[MACE-MPA-0 (machine-learned potential)] CoCu in Pm3̄m, under 10 GPa pressure: enthalpy difference with respect to the Cmmm structure = 104.0 meV/atom
[PBEsol] InNbO4 in I41md, at 15 GPa: enthalpy difference with respect to the Cmmm structure = 23.51 meV/atom